Boltzmann equation in r²SCAN, with Cd's mass set to 65.4 predicts that half-Heusler LiCdAs in F-43m (temperature: 300, grain: 50, mass of: Cd, mass: 65.4) has a mean phonon thermal conductivity κ_ph for 50 nm grains at 300 K from the Boltzmann transport equation with r2SCAN force constants and an altered mass for one atomic species of 2.67 W/(m K).